1. AgInSnS4 (Imma), electrons: r2SCAN+SOC (remark: The undoped crystal's own electrons and holes change the coefficient by 10 μV/K or more up to 10¹⁸ per cm³ at 900 K, and the second set's often at heavier doping and lower temperature too. Those values hang on the gap, and on giving electrons and holes the same relaxation time. r2SCAN usually makes a gap too narrow. HSE06 gives these bands a gap of 1.45 eV) 900 K Seebeck coefficient when doped to 1e+18 carriers per cubic centimeter -423 uV/K, 900 K Seebeck coefficient when doped to 1e+19 carriers per cubic centimeter -272 uV/K, 900 K Seebeck coefficient when doped to 1e+20 carriers per cubic centimeter -146 uV/K
2. orthorhombic Cu2SiSe3 (Cmc2_1), p-type carriers: r2SCAN+SOC (remark: The undoped crystal's own electrons and holes change the coefficient by 10 μV/K or more up to 10¹⁸ per cm³ at 900 K, and the second set's often at heavier doping and lower temperature too. Those values hang on the gap, and on giving electrons and holes the same relaxation time. r2SCAN usually makes a gap too narrow. HSE06 gives these bands a gap of 1.68 eV) 900 K Seebeck coefficient when doped to 1e+18 carriers per cubic centimeter 342 uV/K, 900 K Seebeck coefficient when doped to 1e+19 carriers per cubic centimeter 532 uV/K, 900 K Seebeck coefficient when doped to 1e+20 carriers per cubic centimeter 344 uV/K, 900 K Seebeck coefficient when doped to 1e+21 carriers per cubic centimeter 167 uV/K
3. Ba2InNbO6 (Fm-3m), holes: HSE06+SOC 900 K Seebeck coefficient when doped to 1e+18 carriers per cubic centimeter 871 uV/K, 900 K Seebeck coefficient when doped to 1e+19 carriers per cubic centimeter 672 uV/K, 900 K Seebeck coefficient when doped to 1e+20 carriers per cubic centimeter 474 uV/K, 900 K Seebeck coefficient when doped to 1e+21 carriers per cubic centimeter 278 uV/K
4. tetragonal Ag2MgSiS4 (I-4), p-type carriers: HSE06+SOC 900 K Seebeck coefficient when doped to 1e+18 carriers per cubic centimeter 787 uV/K, 900 K Seebeck coefficient when doped to 1e+19 carriers per cubic centimeter 589 uV/K, 900 K Seebeck coefficient when doped to 1e+20 carriers per cubic centimeter 391 uV/K, 900 K Seebeck coefficient when doped to 1e+21 carriers per cubic centimeter 197 uV/K
5. cubic Ba2LuSbO6 (Fm-3m), n-type conduction: HSE06+SOC 900 K Seebeck coefficient when doped to 1e+18 carriers per cubic centimeter -506 uV/K, 900 K Seebeck coefficient when doped to 1e+19 carriers per cubic centimeter -310 uV/K, 900 K Seebeck coefficient when doped to 1e+20 carriers per cubic centimeter -135 uV/K
6. Rb3Co(CN)6 (P21/c), electrons: r2SCAN+SOC (remark: The electrons are so heavy that they may hop rather than move in bands, which the calculation assumes) 900 K Seebeck coefficient when doped to 1e+18 carriers per cubic centimeter -804 uV/K, 900 K Seebeck coefficient when doped to 1e+19 carriers per cubic centimeter -606 uV/K, 900 K Seebeck coefficient when doped to 1e+20 carriers per cubic centimeter -407 uV/K, 900 K Seebeck coefficient when doped to 1e+21 carriers per cubic centimeter -203 uV/K
7. monoclinic NbSeCl3 (P2/c), n-type conduction: r2SCAN+SOC (remark: The undoped crystal's own electrons and holes change the coefficient by 10 μV/K or more up to 10¹⁹ per cm³ at 900 K, and the second set's often at heavier doping and lower temperature too. Those values hang on the gap, and on giving electrons and holes the same relaxation time. r2SCAN usually makes a gap too narrow. HSE06 gives these bands a gap of 1.81 eV) 900 K Seebeck coefficient when doped to 1e+18 carriers per cubic centimeter -374 uV/K, 900 K Seebeck coefficient when doped to 1e+19 carriers per cubic centimeter -518 uV/K, 900 K Seebeck coefficient when doped to 1e+20 carriers per cubic centimeter -330 uV/K, 900 K Seebeck coefficient when doped to 1e+21 carriers per cubic centimeter -136 uV/K
8. tetragonal zirconium germanate (I4_1/a), p-type carriers: r2SCAN+SOC 900 K Seebeck coefficient when doped to 1e+18 carriers per cubic centimeter 882 uV/K, 900 K Seebeck coefficient when doped to 1e+19 carriers per cubic centimeter 683 uV/K, 900 K Seebeck coefficient when doped to 1e+20 carriers per cubic centimeter 485 uV/K, 900 K Seebeck coefficient when doped to 1e+21 carriers per cubic centimeter 288 uV/K
9. rhombohedral K3Ag3As2 (R-3m), p-type carriers: HSE06+SOC 900 K Seebeck coefficient when doped to 1e+18 carriers per cubic centimeter 718 uV/K, 900 K Seebeck coefficient when doped to 1e+19 carriers per cubic centimeter 521 uV/K, 900 K Seebeck coefficient when doped to 1e+20 carriers per cubic centimeter 332 uV/K, 900 K Seebeck coefficient when doped to 1e+21 carriers per cubic centimeter 174 uV/K
10. zabuyelite (Li2CO3) (C2/c), electrons: r2SCAN+SOC 900 K Seebeck coefficient when doped to 1e+18 carriers per cubic centimeter -741 uV/K, 900 K Seebeck coefficient when doped to 1e+19 carriers per cubic centimeter -543 uV/K, 900 K Seebeck coefficient when doped to 1e+20 carriers per cubic centimeter -345 uV/K, 900 K Seebeck coefficient when doped to 1e+21 carriers per cubic centimeter -155 uV/K
11. triclinic LaBN2 (P-1), p-type carriers: r2SCAN+SOC 900 K Seebeck coefficient when doped to 1e+18 carriers per cubic centimeter 778 uV/K, 900 K Seebeck coefficient when doped to 1e+19 carriers per cubic centimeter 579 uV/K, 900 K Seebeck coefficient when doped to 1e+20 carriers per cubic centimeter 382 uV/K, 900 K Seebeck coefficient when doped to 1e+21 carriers per cubic centimeter 190 uV/K
12. triclinic C2H5KN3O3PS2 (P-1), p-type carriers: HSE06+SOC (remark: The holes are so heavy that they may hop rather than move in bands, which the calculation assumes) 900 K Seebeck coefficient when doped to 1e+18 carriers per cubic centimeter 766 uV/K, 900 K Seebeck coefficient when doped to 1e+19 carriers per cubic centimeter 567 uV/K, 900 K Seebeck coefficient when doped to 1e+20 carriers per cubic centimeter 368 uV/K, 900 K Seebeck coefficient when doped to 1e+21 carriers per cubic centimeter 165 uV/K